r2SCAN with semicore states gives an O atom (bonded to 1 In, 1 Ga and 1 Zn at 1.85 to 2.14 Å) in amorphous InGaZnO4 of low density (5.53 g/cm³) (defect-free, quenched sample 3) (remark: such values missed their lab check; a learned potential made the glass) a ¹⁷O quadrupole coupling C_Q (eQV_zz/h) of 5.25 MHz.